Simulation summary

| Formula | Case | Theory | Remark | Result |
|---|---|---|---|---|
| otherwise bare Si(001)-(2×1) with one Ge atom immediately beneath the site | reaction GeH3* → GeH2* + H* (decomposition of an adsorbed fragment; the group's H moves to a surface Si atom that is two bonds from its site) at the two atoms of one dimer (Si-GeH3 and Si-H), 2.36 nm² cell | r2SCAN+rVV10 | this method missed its lab check on barriers; a lower path may exist; may be too high, as neighbouring dimers tilt alike at a saddle | reaction barrier 0.72 eV; backward reaction barrier 0.26 eV |
| otherwise bare GaAs(110) | reaction SH* → S* + H* (decomposition of an adsorbed fragment; the group's H moves to a surface As atom that is bonded to its site) at two bonded surface atoms (Ga-SH and As-H), 1.35 nm² cell | r2SCAN+rVV10 | this method missed its lab check on barriers | reaction barrier 1.92 eV; backward reaction barrier 0.67 eV |
| Si(100)-(2×1), with one NH2 and one H on each dimer, and every NH2 on the same side of the row | reaction N-H* + AlCl3 → N-AlCl2* + HCl (first ligand exchange), 1.18 nm² cell | HSE06-D3(BJ)//r2SCAN+rVV10 with a ωB97M-V cluster correction | r2SCAN+rVV10 missed its lab check on barriers; the saddle may be that of another motion | E(TS) − E(adsorbed reactants) 0.91 eV; saddle-point energy relative to the reactant asymptote -1.24 eV; reverse energy barrier starting from an intermediate 0.29 eV; overall activation energy (maximum energy increase from any state to any later state, including desorption) 1.26 eV |
| fluorinated (111) surface of cubic bixbyite In₂O₃, 3.4 F atoms/nm² | ligand transfer F* + Zn(CH3)2 → CH3* + ZnF(CH3), which hands CH3 to a top In atom (originally bonded to 3 O and 3 F), 1.78 nm² cell | ωB97M-V//r2SCAN+rVV10 | r2SCAN+rVV10 missed its lab check on barriers; a higher saddle may lie on the way; the barrier may be largely the molecule's release from another site; the reagent may bind far more strongly at the surface's O | forward activation barrier starting from the adsorbed reactant 1.10 eV; overall energy barrier, desorption included (largest energy rise from any state to any later state) 1.74 eV |
| β-ZrF4(-111) | ligand transfer F* + TiCl4 → Cl* + TiFCl3, which hands Cl to a top Zr atom (originally bonded to 6 F), 1.80 nm² cell | HSE06-D3(BJ)//r2SCAN+rVV10 | r2SCAN+rVV10 missed its lab check on barriers; a higher saddle may lie on the way | forward activation barrier starting from the adsorbed reactant 0.32 eV; saddle-point energy relative to the separated reactants -0.29 eV; reverse barrier height referenced to the adsorbed products 0.35 eV; overall energy barrier, desorption included (largest energy rise from any state to any later state) 0.70 eV |
| β-Si₃N₄(0001) with NH₂ and NH coverages of 6.0 and 6.0 nm⁻² | etch step (*N)2(*NH)SiCl + HF(g) + H2O(g) → (*N)2(*NH)SiF + HCl(g) + H2O(g) (HF replacing Cl, with H2O as the proton's relay), 1.50 nm² cell | r2SCAN+rVV10 | this method missed its lab check on barriers; a higher saddle may lie on the way | E(TS) − E(adsorbed reactants) 1.92 eV |
| Na₂Si₂O₅ (amorphous) | reaction Si-O + HF → Si-F + H-O of one molecule with one Si-O bond, at one 1.67 Å bond picked as typical, with the attacked Si bonded to 4 O, and the leaving O to 2 Si at an angle of 128° to the bond | rev-vdW-DF2 on r2SCAN+rVV10 geometries | barely checked against measurements; a learned potential made the glass; other bonds change too; probably about 0.2 eV too low, to judge by coupled cluster on molecules; the search is unsure in glasses with a metal; the highest of 2 saddles; includes the molecule's move from another atom, where it may react more easily | barrier to reaction from the molecule's energetically most favourable state beside the bond 1.65 eV |
| hydrogen-covered germanium (111) surface | reaction CH3(g) + H* → CH4(g) (abstraction by a radical) at a surface Ge atom, 1.25 nm² cell | r2SCAN+rVV10 | this method missed its lab check on barriers; no saddle was found | forward barrier from the beginning of the reaction path 0.00 eV |
| hydroxylated α-cristobalite SiO₂(101) (4.9 OH/nm², single silanols) | etch step (*CH2)SiF3 + HF(g) + NH3(g) → *CH3 + NH3(g) + SiF4(g) (HF breaking the last Si-C back bond, with NH3 as the proton's relay), 1.63 nm² cell | r2SCAN+rVV10 | this method missed its lab check on barriers; a barrierless path may exist; a higher saddle may lie on the way; a proton is already shared or passed in the adsorbed state; the saddle covers only a later part of the step | E(TS) − E(adsorbed reactants) 1.47 eV |
| five-coordinate site of ScF₃(100) | ligand transfer F* + HI → I* + HF, which hands I to a top Sc atom (originally bonded to 5 F), 1.62 nm² cell | rev-vdW-DF2//r2SCAN+rVV10 | r2SCAN+rVV10 missed its lab check on barriers; a barrierless path may exist; a higher saddle may lie on the way; the saddle covers only a later part of the step; the saddle may be that of another motion | barrier height measured from the initial state of the reaction path 0.69 eV; saddle-point energy relative to the separated reactants 0.01 eV |
| clean (110) surface of Ta | reaction N2H4 → NHNH2* + H* (dissociative adsorption), 1.23 nm² cell | r2SCAN+rVV10 | this method missed its lab check on barriers | surface reaction barrier from the adsorbed reactant, E_act 0.25 eV; ΔE_TS with reactants at infinite separation as reference -1.63 eV; backward reaction barrier 2.29 eV |
| pristine (0001) facet of h-La₂O₃ | ligand transfer O* + SOCl2 → O-SOCl* + Cl*, which hands Cl to a top La atom (originally bonded to 6 O), 1.20 nm² cell | ωB97M-V//r2SCAN+rVV10 | not checked against measurements; a lower path may exist | forward activation barrier starting from the adsorbed reactant 0.07 eV; saddle-point energy relative to the separated reactants -0.78 eV; backward reaction barrier 1.77 eV; overall barrier height, max(E_j − E_i) for state j after state i 0.07 eV |